DFT results

SrHf4(PO4)6 [R-3] was studied in r2SCAN, where its electron effective mass m* equals 9.50 m_e.
Within r²SCAN+U, Ac2CrFeO6 [P4/mmm] is found to have an electron effective mass m* of 5.80 m_e.
CuK2O8Se2 [P-1] was studied in r2SCAN, where its electron effective mass m* equals 11.00 m_e.
Within r2SCAN, F6KLi2Tl [R3] is found to have an electron effective mass m* of 0.82 m_e.
FO4Rb3Te [P-43m] was studied in r2SCAN, where its electron effective mass m* equals 0.75 m_e.
Within r²SCAN+rVV10, B2BeH8 [C2/c] is found to have an electron effective mass m* of 1.10 m_e.
Li2PaPb3S6 [C2/m] was studied in r2SCAN, where its electron effective mass m* equals 1.40 m_e.
Within r²SCAN+rVV10, AlCuSrTe3 [P2_1/m] is found to have an electron effective mass m* of 0.49 m_e.